First-principles data

When O<sub>6</sub>ScSn<sub>2</sub>Ta in Pmm2, No. 25 is calculated with r2SCAN+rVV10, the formation energy per atom is -2.57 eV atom⁻¹.

When NaCl-type thallium monoiodide is calculated with rev-vdW-DF2, the polycrystalline shear modulus in the Voigt-Reuss-Hill approximation is 6.74 GPa, the isotropic Young's modulus in the Voigt–Reuss–Hill (VRH) scheme is 17.80 GPa, the energy relative to the Cmcm phase is -0.40 meV per atom and the Poisson's ratio (Voigt–Reuss–Hill average) is 0.321.

We ran SevenNet-0 (machine-learned potential) on Ba<sub>3</sub>HfO<sub>9</sub>Zr<sub>2</sub> in Cmmm, No. 65 (+2.4% shear deformation between [100] and [001]) and found that its strain energy E<sub>s</sub> is 2.292 meV per atom and its τ<sub>shear</sub> is 2.013 GPa.

We ran PBE+D3(BJ) on BrGaS in Pmmn, No. 59 (remark: doubtful) and found that its directionally averaged hole effective mass (harmonic mean) is 0.704 m0.

We ran DFT-LDA on AlCu<sub>2</sub>Pt in Cmmm, No. 65 (in the NiCu<sub>2</sub>Al lattice) and found that its computed bandgap is 0.00 eV.

When AgLiS<sub>2</sub> in Pnnm, No. 58 is calculated with MACE-MPA-0 (machine-learned potential), the formation energy per atom is -0.34 eV atom⁻¹.

When AgAlAu in R3m, No. 160 (+1.2% shear deformation between [0001] and [11-20]) is calculated with PET-OMat-S (machine-learned potential), the strain energy E<sub>s</sub> is 0.305 meV per atom and the τ<sub>shear</sub> is 0.460 GPa.

We ran WC on Ca2TiMnO6 in P4/mmm (remark: not the ground state) and found that its magnetization M is 0.30 μ_B/atom.